(110)-oriented intermetallic Zr4NbPd3 surface (P4/mmm), 4.8 Å film | HSEsol | calculated band gap 0.00 eV
intermetallic MgScPt (P-62m) | HSE03 | calculated band gap 0.00 eV
tantalum boride (Ta3B2) (P4/mbm) | HSE12s | calculated band gap 0.00 eV
ordered Sr0.5Ca0.5Cu2O2 (I-4m2) | B3LYP | calculated band gap 3.51 eV
(11-20)-oriented In5NP4 surface (R3m), 4.0 Å film | HISS | calculated band gap 2.83 eV
RbGaPH (P3m1) | r2SCAN | calculated band gap 2.10 eV
(100)-oriented Al2AsCuSe2 surface (I-4m2), 9.9 Å film | PBEsol+D3(BJ) | calculated band gap 0.00 eV
(001)-oriented rock-salt thorium nitride surface (Fm-3m), 7.7 Å film | HISS | calculated band gap 0.00 eV